Computed values

RaMo6O12 [P1] by DFT-HSE06 -> total magnetic moment per atom 0.00 Bohr magnetons per atom
K1 Mo6 S12 [P-1] by DFT-r2SCAN -> total magnetic moment per atom 0.00 Bohr magnetons per atom
Ba1 C2 K4 N4 S1 [I4/mmm] by DFT-r2SCAN -> total magnetic moment per atom 0.00 Bohr magnetons per atom
As1 Cu1 F6 N2 [P21/c] by r2SCAN+rVV10 -> total magnetic moment per atom 0.00 Bohr magnetons per atom